Formula, Case, Functional, Remark, Work function (WF) of the surface with the adsorbed species [eV]
clean Rh(111), "intact adsorbed MeSH, coverage 1.01 per nm²", r²SCAN on r²SCAN+rVV10 geometries, "at best metastable, as a reacted form is lower", 4.05
"TiN(111), with a full layer of NH in the places of the next N", "adsorbed atomic F, coverage 1.08 per nm²", r²SCAN on r²SCAN+rVV10 geometries, an idealized termination; a bond of the surface opens, 3.01